Relaxed structures from a DFT study of interstitial Ag at the perfect screw dislocation in ZnS (F-43m)

They can include metastable forms and reference structures, such as a clean host or a free molecule. Learned potentials proposed many of the starting structures, and made any amorphous part.

Carriers that the clean core traps (288 S and 288 Zn atoms, charge +2), relaxed in r2SCAN:
576
Lattice="20.1315 -18.6379 1.9058 19.5898 18.6379 -1.9058 0 0 15.2456" pbc="T T T"
Zn 27.185 9.742 -0.75
Zn 24.978 6.636 -0.656
Zn 13.947 9.657 -0.69
S 24.979 8.969 -0.607
S 13.947 11.985 -0.64
S 22.779 5.847 -0.543
Zn 18.36 6.573 -0.534
S 18.362 8.906 -0.544
Zn 20.558 9.703 -0.518
S 20.548 12.035 -0.401
Zn 16.138 12.77 -0.443
Zn 22.742 12.833 -0.436
S 16.1 15.094 -0.19
S 22.695 15.163 -0.207
Zn 18.279 15.903 -0.136
S 1.878 -0.383 0.166
Zn 4.058 0.427 0.217
Zn 37.176 0.353 0.247
S 34.991 -0.459 0.336
Zn 11.915 -2.744 0.4
S 8.467 -0.349 0.412
S 4.029 2.752 0.447
S 29.67 -3.431 0.54
Zn 32.727 3.447 0.638
Zn 6.219 3.538 0.621
Zn 30.501 0.354 0.745
S 6.224 5.867 0.669
Zn 29.657 -5.764 0.776
S 30.519 2.68 0.841
S 32.713 5.784 0.787
Zn 8.432 6.612 0.887
Zn 10.632 9.718 0.947
Zn 28.295 6.613 1.019
Zn 9.793 -5.764 1.126
S 10.654 2.681 1.066
S 12.85 5.782 1.119
S 28.29 8.949 1.128
Zn 10.631 0.353 1.161
S 26.086 5.864 1.236
S 15.055 8.884 1.229
S 7.59 -6.558 1.305
Zn 12.861 3.445 1.269
Zn 26.085 3.537 1.285
Zn 15.054 6.552 1.277
Zn 23.868 9.735 1.315
S 9.806 -3.43 1.361
S 17.285 2.681 1.442
S 19.472 5.812 1.378
Zn 21.669 6.61 1.366
S 21.669 8.942 1.381
Zn 17.253 9.67 1.359
S 23.86 12.069 1.448
Zn 31.785 -2.744 1.504
S 28.335 -0.352 1.496
S 23.894 2.748 1.459
Zn 19.478 3.481 1.489
S 17.246 12.001 1.459
Zn 19.436 12.8 1.518
Zn 5.29 -2.664 1.633
S 15.129 -0.457 1.57
S 21.743 -0.384 1.739
Zn 17.314 0.351 1.658
Zn 23.924 0.425 1.688
S 19.392 15.128 1.748
Zn 21.576 15.936 1.728
S 19.665 -3.508 2.06
Zn 15.253 -2.763 2.076
Zn 21.849 -2.703 2.079
S 5.166 -0.357 2.105
S 38.301 -0.417 2.123
Zn 0.764 0.392 2.094
S 26.286 -3.449 2.222
Zn 19.749 -15.155 2.323
Zn 19.708 -5.837 2.291
S 13.082 -3.555 2.311
Zn 28.456 -2.622 2.295
Zn 33.844 0.311 2.29
Zn 7.336 0.45 2.32
S 17.557 -15.955 2.37
S 19.744 -12.822 2.433
Zn 21.939 -12.026 2.445
S 21.942 -9.692 2.429
S 17.518 -6.633 2.351
S 24.134 -6.567 2.36
Zn 15.326 -12.084 2.536
Zn 17.523 -8.966 2.452
Zn 24.139 -8.902 2.495
Zn 26.335 -5.787 2.472
S 31.669 -0.522 2.501
S 33.832 2.652 2.512
S 7.333 2.768 2.538
S 15.327 -9.75 2.583
Zn 13.103 -5.873 2.557
S 28.561 -9.689 2.681
S 30.764 -6.584 2.727
Zn 31.607 6.581 2.719
Zn 29.403 3.482 2.79
S 9.54 5.817 2.821
Zn 10.903 -8.92 2.864
Zn 9.536 3.481 2.928
S 29.403 5.817 2.896
S 11.739 8.916 2.882
S 10.902 -6.583 2.986
Zn 11.744 6.58 2.998
Zn 13.947 9.658 3.122
Zn 27.185 9.742 3.061
Zn 32.968 -5.874 3.16
Zn 6.472 -5.787 3.242
S 11.804 -0.519 3.217
S 13.969 2.651 3.206
S 27.199 2.765 3.18
S 16.163 5.779 3.198
Zn 24.978 6.636 3.155
S 24.979 8.969 3.204
S 13.947 11.985 3.171
Zn 16.166 3.445 3.327
S 22.779 5.847 3.269
Zn 18.36 6.573 3.278
S 18.362 8.906 3.267
Zn 20.558 9.703 3.294
S 32.946 -3.558 3.404
Zn 8.587 -2.621 3.422
Zn 13.979 0.31 3.427
Zn 27.204 0.448 3.399
S 20.593 2.716 3.407
Zn 22.784 3.518 3.361
S 20.548 12.035 3.411
Zn 16.137 12.77 3.369
Zn 22.742 12.833 3.375
S 6.419 -3.448 3.491
Zn 35.118 -2.763 3.64
S 18.442 -0.417 3.594
S 25.032 -0.36 3.611
Zn 20.627 0.39 3.623
S 16.1 15.094 3.621
S 22.695 15.163 3.605
Zn 18.279 15.903 3.676
Zn 18.549 -2.736 3.944
S 16.37 -3.541 4
S 22.97 -3.474 4.013
S 1.878 -0.383 3.977
Zn 4.058 0.427 4.028
Zn 25.156 -2.666 4.08
S 34.991 -0.459 4.147
Zn 37.175 0.353 4.059
S 20.862 -15.919 4.216
S 20.822 -6.6 4.209
Zn 23.015 -5.805 4.244
Zn 11.915 -2.744 4.211
S 8.467 -0.349 4.223
Zn 16.438 -15.191 4.297
Zn 23.052 -15.118 4.262
Zn 18.631 -12.063 4.345
Zn 20.829 -8.934 4.328
Zn 16.406 -5.867 4.253
S 4.029 2.752 4.258
S 16.435 -12.856 4.425
S 23.049 -12.787 4.353
S 18.634 -9.728 4.356
S 25.251 -9.667 4.416
S 27.454 -6.558 4.408
S 29.67 -3.431 4.351
Zn 32.727 3.447 4.449
Zn 6.219 3.538 4.432
Zn 25.246 -12.001 4.467
Zn 14.217 -8.979 4.502
S 14.217 -6.649 4.451
S 6.224 5.867 4.48
Zn 27.456 -8.897 4.56
Zn 29.657 -5.764 4.587
Zn 30.501 0.354 4.557
S 32.713 5.784 4.598
S 12.011 -9.721 4.739
S 30.519 2.68 4.652
Zn 8.431 6.612 4.698
Zn 28.295 6.613 4.831
Zn 10.632 9.718 4.758
Zn 9.793 -5.764 4.938
S 10.654 2.681 4.878
S 12.85 5.782 4.931
S 28.29 8.949 4.94
Zn 10.631 0.353 4.973
S 26.086 5.864 5.047
S 15.055 8.884 5.04
S 7.59 -6.558 5.116
Zn 12.861 3.445 5.08
Zn 26.085 3.537 5.097
Zn 15.054 6.552 5.088
Zn 23.868 9.735 5.126
S 9.806 -3.43 5.173
S 19.472 5.812 5.19
Zn 21.669 6.61 5.177
S 21.669 8.942 5.192
Zn 17.253 9.67 5.17
Zn 31.784 -2.744 5.315
S 28.335 -0.352 5.308
S 17.285 2.681 5.254
S 23.894 2.748 5.27
Zn 19.478 3.481 5.3
S 17.246 12.001 5.271
S 23.86 12.069 5.259
Zn 19.436 12.8 5.329
Zn 5.29 -2.664 5.445
S 15.129 -0.457 5.382
Zn 17.314 0.351 5.469
Zn 23.924 0.425 5.5
Zn 21.576 15.936 5.54
S 21.743 -0.384 5.55
S 19.392 15.128 5.56
S 19.664 -3.508 5.871
Zn 15.253 -2.763 5.888
Zn 21.849 -2.703 5.89
S 5.166 -0.357 5.917
S 38.301 -0.417 5.934
Zn 0.764 0.392 5.905
S 26.285 -3.449 6.033
Zn 19.749 -15.155 6.134
Zn 19.707 -5.837 6.102
S 13.082 -3.555 6.122
Zn 28.456 -2.622 6.106
Zn 33.844 0.311 6.101
Zn 7.336 0.45 6.131
S 17.557 -15.955 6.181
S 19.744 -12.822 6.244
S 21.942 -9.692 6.24
S 17.518 -6.633 6.163
S 24.134 -6.567 6.171
Zn 15.326 -12.084 6.347
Zn 21.939 -12.027 6.256
Zn 17.523 -8.967 6.264
Zn 24.139 -8.902 6.306
Zn 26.335 -5.787 6.283
S 31.669 -0.522 6.313
S 33.832 2.652 6.324
S 7.333 2.768 6.349
S 15.327 -9.75 6.395
Zn 13.103 -5.873 6.368
S 28.561 -9.689 6.492
S 30.764 -6.584 6.538
Zn 31.607 6.581 6.531
Zn 29.403 3.483 6.602
S 9.54 5.817 6.633
Zn 10.903 -8.92 6.675
Zn 9.536 3.481 6.739
S 29.403 5.817 6.707
S 11.739 8.916 6.693
S 10.902 -6.583 6.798
Zn 11.744 6.58 6.81
Zn 13.947 9.657 6.933
Zn 27.185 9.742 6.872
Zn 32.968 -5.873 6.972
S 11.804 -0.519 7.028
S 13.969 2.651 7.017
S 27.199 2.765 6.991
S 16.163 5.779 7.01
Zn 24.978 6.636 6.967
S 24.979 8.969 7.015
S 13.947 11.985 6.983
Zn 6.472 -5.787 7.054
Zn 16.166 3.445 7.138
S 22.779 5.847 7.08
Zn 18.36 6.573 7.089
S 18.362 8.906 7.078
Zn 20.558 9.703 7.105
S 32.946 -3.558 7.216
Zn 8.587 -2.621 7.233
Zn 13.979 0.31 7.239
Zn 27.204 0.449 7.21
S 20.593 2.716 7.218
Zn 22.784 3.518 7.172
S 20.548 12.035 7.222
Zn 16.137 12.77 7.18
Zn 22.742 12.833 7.186
S 6.419 -3.448 7.302
S 18.442 -0.417 7.405
S 25.032 -0.36 7.423
Zn 20.627 0.39 7.434
S 16.1 15.094 7.433
S 22.695 15.163 7.416
Zn 35.118 -2.763 7.451
Zn 18.279 15.903 7.487
S 16.37 -3.541 7.811
S 22.97 -3.475 7.825
Zn 18.549 -2.736 7.755
S 1.878 -0.383 7.788
Zn 4.058 0.427 7.84
Zn 25.156 -2.666 7.892
Zn 37.175 0.353 7.87
S 20.862 -15.919 8.027
S 20.821 -6.6 8.021
Zn 11.915 -2.744 8.023
S 34.991 -0.459 7.959
S 8.467 -0.349 8.034
Zn 16.438 -15.191 8.108
Zn 23.052 -15.118 8.073
Zn 20.829 -8.934 8.139
Zn 16.406 -5.867 8.065
Zn 23.015 -5.805 8.056
S 4.029 2.752 8.069
S 16.435 -12.856 8.237
S 23.049 -12.787 8.164
Zn 18.631 -12.063 8.157
S 18.634 -9.728 8.167
S 25.251 -9.667 8.228
S 27.454 -6.558 8.22
S 29.67 -3.431 8.163
Zn 6.219 3.538 8.244
Zn 25.246 -12.001 8.278
Zn 14.217 -8.979 8.314
S 14.217 -6.649 8.262
Zn 32.727 3.447 8.261
S 6.224 5.867 8.292
Zn 27.456 -8.897 8.372
Zn 29.657 -5.764 8.399
Zn 30.501 0.355 8.368
S 32.713 5.784 8.409
S 30.519 2.68 8.464
Zn 8.431 6.612 8.51
S 12.011 -9.721 8.551
Zn 28.295 6.613 8.642
Zn 10.632 9.718 8.57
Zn 9.793 -5.764 8.749
S 10.654 2.681 8.689
S 12.85 5.782 8.742
Zn 10.631 0.353 8.784
S 28.29 8.949 8.751
S 7.59 -6.558 8.928
Zn 12.861 3.445 8.891
Zn 26.085 3.537 8.908
S 26.086 5.865 8.859
Zn 15.054 6.552 8.9
S 15.055 8.884 8.851
Zn 23.868 9.735 8.938
S 9.806 -3.43 8.984
S 19.472 5.812 9.001
Zn 21.669 6.61 8.988
S 21.669 8.942 9.004
Zn 17.253 9.67 8.982
Zn 31.784 -2.744 9.127
S 28.335 -0.352 9.119
S 17.285 2.681 9.065
S 23.894 2.748 9.081
Zn 19.478 3.481 9.111
S 17.246 12.001 9.082
S 23.86 12.069 9.071
Zn 19.436 12.8 9.141
S 15.129 -0.457 9.193
Zn 5.29 -2.664 9.256
Zn 17.314 0.351 9.281
Zn 23.924 0.425 9.311
S 21.743 -0.384 9.362
S 19.392 15.128 9.371
Zn 21.576 15.936 9.351
S 19.664 -3.508 9.683
Zn 15.253 -2.763 9.699
Zn 21.849 -2.703 9.702
S 5.166 -0.357 9.728
S 38.301 -0.417 9.746
Zn 0.764 0.392 9.716
S 26.285 -3.449 9.845
Zn 19.749 -15.155 9.945
Zn 19.707 -5.837 9.914
S 13.082 -3.555 9.934
Zn 28.455 -2.622 9.918
Zn 33.844 0.311 9.913
Zn 7.336 0.45 9.943
S 17.557 -15.955 9.993
S 17.518 -6.633 9.974
S 24.134 -6.567 9.982
S 19.744 -12.822 10.056
Zn 21.939 -12.026 10.068
S 21.942 -9.692 10.052
Zn 17.523 -8.966 10.075
Zn 24.139 -8.902 10.117
Zn 26.335 -5.787 10.094
S 31.669 -0.522 10.124
S 33.832 2.652 10.135
Zn 15.326 -12.084 10.158
S 15.327 -9.75 10.206
Zn 13.103 -5.873 10.18
S 7.333 2.768 10.161
S 28.561 -9.689 10.304
S 30.764 -6.584 10.35
Zn 31.607 6.581 10.342
Zn 29.403 3.483 10.413
S 9.54 5.817 10.444
Zn 10.903 -8.92 10.486
S 29.403 5.817 10.519
S 11.739 8.916 10.505
S 10.902 -6.583 10.609
Zn 9.536 3.481 10.551
Zn 11.744 6.58 10.621
Zn 13.947 9.657 10.744
Zn 27.185 9.742 10.684
Zn 32.968 -5.874 10.783
S 11.804 -0.519 10.84
S 13.969 2.651 10.829
S 27.199 2.765 10.803
S 16.163 5.779 10.821
Zn 24.978 6.636 10.778
S 24.979 8.969 10.827
S 13.947 11.985 10.794
Zn 6.472 -5.787 10.865
Zn 16.166 3.445 10.95
S 22.779 5.847 10.892
Zn 18.36 6.573 10.9
S 18.362 8.906 10.89
Zn 20.558 9.703 10.916
S 32.947 -3.558 11.027
Zn 8.587 -2.621 11.045
Zn 27.204 0.449 11.021
S 20.593 2.716 11.029
Zn 22.784 3.518 10.984
S 20.548 12.035 11.034
Zn 16.137 12.77 10.991
Zn 22.742 12.833 10.998
S 6.419 -3.448 11.113
Zn 13.979 0.31 11.05
S 18.442 -0.417 11.216
S 25.032 -0.359 11.234
Zn 20.627 0.39 11.245
S 16.1 15.094 11.244
S 22.695 15.163 11.228
Zn 35.118 -2.764 11.262
Zn 18.279 15.903 11.299
S 16.37 -3.541 11.623
S 22.97 -3.474 11.636
Zn 18.55 -2.736 11.567
S 1.878 -0.383 11.6
Zn 25.156 -2.666 11.703
Zn 4.058 0.427 11.651
Zn 37.176 0.353 11.681
S 20.862 -15.919 11.839
S 20.822 -6.6 11.832
Zn 11.915 -2.744 11.834
S 34.991 -0.459 11.77
S 8.467 -0.349 11.846
Zn 16.438 -15.191 11.919
Zn 23.052 -15.118 11.885
Zn 16.406 -5.867 11.876
Zn 23.015 -5.805 11.867
S 4.029 2.752 11.881
S 16.435 -12.856 12.048
S 23.049 -12.787 11.976
Zn 18.631 -12.063 11.968
S 18.634 -9.728 11.978
S 25.251 -9.667 12.039
Zn 20.829 -8.934 11.951
S 27.455 -6.558 12.031
S 29.671 -3.43 11.974
Zn 25.246 -12.001 12.09
Zn 14.217 -8.979 12.125
S 14.217 -6.649 12.074
Zn 32.727 3.447 12.072
Zn 6.219 3.538 12.055
S 6.224 5.867 12.103
Zn 27.456 -8.897 12.183
Zn 29.657 -5.763 12.21
Zn 30.501 0.354 12.179
S 32.713 5.784 12.221
S 30.519 2.68 12.275
Zn 8.431 6.612 12.321
S 12.011 -9.721 12.362
Zn 10.633 9.718 12.381
S 10.654 2.681 12.5
Zn 28.295 6.613 12.453
Zn 9.793 -5.764 12.56
Zn 10.631 0.353 12.595
S 12.85 5.782 12.554
S 28.29 8.949 12.563
S 7.59 -6.558 12.739
Zn 12.861 3.445 12.703
Zn 26.085 3.537 12.72
S 26.086 5.865 12.67
Zn 15.054 6.552 12.711
S 15.055 8.884 12.663
Zn 23.868 9.735 12.749
S 9.806 -3.43 12.796
S 19.472 5.812 12.813
Zn 21.669 6.61 12.8
S 21.669 8.942 12.815
Zn 17.253 9.67 12.793
Zn 31.784 -2.744 12.938
S 28.335 -0.352 12.93
S 17.285 2.681 12.876
S 23.893 2.748 12.893
Zn 19.478 3.481 12.923
S 17.246 12.001 12.893
S 23.86 12.069 12.882
S 15.129 -0.457 13.005
Zn 19.436 12.8 12.952
Zn 5.29 -2.664 13.067
Zn 17.314 0.351 13.092
Zn 23.924 0.426 13.122
S 21.743 -0.384 13.173
S 19.392 15.128 13.183
Zn 21.576 15.936 13.163
S 19.665 -3.508 13.494
Zn 15.253 -2.763 13.51
Zn 21.849 -2.703 13.513
S 5.166 -0.357 13.54
Zn 0.764 0.392 13.528
S 38.301 -0.417 13.557
Zn 19.708 -5.837 13.725
S 13.082 -3.555 13.745
S 26.286 -3.449 13.656
Zn 28.456 -2.622 13.729
Zn 33.845 0.311 13.724
S 17.557 -15.955 13.804
Zn 19.749 -15.155 13.757
S 17.518 -6.633 13.785
S 24.134 -6.567 13.794
Zn 7.336 0.45 13.754
S 19.744 -12.822 13.867
Zn 21.939 -12.026 13.879
S 21.942 -9.692 13.863
Zn 17.523 -8.966 13.887
Zn 24.139 -8.902 13.929
Zn 26.336 -5.787 13.906
S 31.669 -0.522 13.935
S 33.832 2.652 13.946
Zn 15.326 -12.084 13.97
S 15.327 -9.75 14.017
Zn 13.103 -5.873 13.991
S 7.333 2.768 13.972
S 28.561 -9.689 14.115
S 30.765 -6.584 14.161
Zn 29.403 3.483 14.225
Zn 31.607 6.581 14.153
Zn 10.903 -8.92 14.298
S 9.54 5.817 14.255
S 29.403 5.817 14.33
S 11.739 8.916 14.316
S 10.902 -6.583 14.421
Zn 9.536 3.481 14.362
Zn 11.744 6.58 14.433
Zn 32.968 -5.874 14.594
S 13.969 2.651 14.64
S 27.199 2.765 14.614
S 16.163 5.779 14.632
Zn 6.472 -5.787 14.677
S 11.804 -0.519 14.651
S 32.947 -3.558 14.839
Zn 27.204 0.448 14.833
S 20.593 2.716 14.841
Zn 16.166 3.445 14.761
Zn 22.784 3.518 14.795
S 6.419 -3.448 14.925
Zn 8.587 -2.621 14.856
Zn 13.979 0.31 14.862
S 18.442 -0.417 15.028
S 25.032 -0.36 15.045
Zn 35.118 -2.764 15.074
Zn 20.627 0.39 15.057
S 16.37 -3.541 15.434
S 22.97 -3.474 15.448
Zn 18.55 -2.736 15.378
Zn 25.156 -2.666 15.514
S 20.822 -6.6 15.643
S 20.862 -15.919 15.65
Zn 16.438 -15.191 15.731
Zn 23.052 -15.118 15.696
Zn 16.406 -5.867 15.688
Zn 23.015 -5.805 15.678
S 23.049 -12.787 15.787
Zn 18.631 -12.063 15.78
S 18.634 -9.728 15.79
Zn 20.829 -8.934 15.762
S 27.454 -6.558 15.842
S 16.435 -12.856 15.86
Zn 25.246 -12.001 15.901
S 25.251 -9.667 15.851
Zn 14.217 -8.979 15.936
S 14.217 -6.649 15.885
Zn 27.456 -8.897 15.995
S 12.011 -9.721 16.174
